When a lutetium-on-tantalum substitution (Lu_Ta) in TaSi2 (space group P3212, #153) (1 of 9 replaced) is calculated with HSE06, the substitution energy is 1.08 eV.
When Pb3S2Br2 (space group C2/m, #12) is calculated with LDA, the calculated band gap is 1.29 eV.
When a neutral Co vacancy in FeCoSn4 (space group I422) (24-atom cell) is calculated with r2SCAN, the mean outward shift of the defect site's first shell of neighbours is 0.017 Å and the largest shift of a host atom is 0.124 Å.
When Zr4N4BrClI2 (space group Fmm2, #42) is calculated with r2SCAN+D3(BJ) (remark: doubtful), the hole mass (harmonic mean over directions) is 0.468 m_e.